First-principles data

## Cd$_{3}$Al (P4/mmm, tetragonal)
DFT-LDA results
lowest ω$_{opt}$(Γ) (< 0 if imaginary): 30.40 cm-1

## PdNi2 (P-3m1)
SevenNet-l3i5 (machine-learned potential) results
lowest ω$_{opt}$(Γ) (< 0 if imaginary): 83.70 cm-1

## hexagonal Ge$_{2}$Sb$_{2}$Te$_{5}$
DFT-LDA results
lowest ω$_{opt}$(Γ) (< 0 if imaginary): -27.53 cm-1

## Na$_{2}$Sb$_{2}$TeSe$_{3}$ (Pm, monoclinic), -3% equibiaxial strain in (001)
DFT (PBEsol) results
lowest ω$_{opt}$(Γ) (< 0 if imaginary): 40.23 cm-1